| Formula | Space group | Functional | Remark | Formation energy from the elements [eV per atom] |
|---|---|---|---|---|
| cubic BaCd3Te4 | Pm-3m | DFT-PBEsol | doubtful: it includes the strain energy of another functional's geometry | -0.41 |
| AlB7P8 | Pmm2 | DFT (LDA) | doubtful: it includes the strain energy of another functional's geometry | 0.19 |